| formula | case | functional | remark | BE(Zr 3d5/2) relative to E<sub>vac</sub> of the surface prior to adsorption (single-line experimental calibration) [eV] |
|---|---|---|---|---|
| hydroxylated monoclinic ZrO2(-111), with 4.5 bridging OH per nm² | surface Zr atom (bonded to 6 O, and to N of the adsorbate; 1.2 Å below the adsorbate-free surface's top heavy atom) beside the adsorbed product of the step O-Zr(C5H5)(NMe2)2* + O3 → O-Zr(C5H5)(NMe2)(NMeCH2-OOOH)* (earlier: ZrCp(NMe2)3 binds at O-H and loses NMe2 as HNMe2), coverage 0.75 per nm² | HSE06 ΔSCF on r2SCAN+rVV10 geometries | its lab check passed, but had no case like this; its calibration, in a metal, may not carry over; the product may have lower forms; less sure for a transition metal in a compound | 186.33 |
| a-SiO<sub>2</sub> (4.1 OH/nm²) | Zr atom (in C5H5Zr; bonded to 5 C, and to 3 O of the surface) of the adsorbed product of the step O-H* + (O)2Zr(C5H5)(NMe2)* → (O)3Zr(C5H5)* + HNMe2 (earlier: ZrCp(NMe2)3 binds at O-H and loses NMe2 as HNMe2, then the grafted group loses NMe2 as HNMe2 to another O-H), areal coverage of 0.69 per square nanometer | PBEsol ΔSCF on r2SCAN+rVV10 geometries | its lab check passed, but had no case like this; one small patch, and a learned potential made the glass; the surface is metastable, as it has a lower form; its calibration, in a metal, may not carry over; the product may have lower forms; less sure for a transition metal in a compound | 187.59 |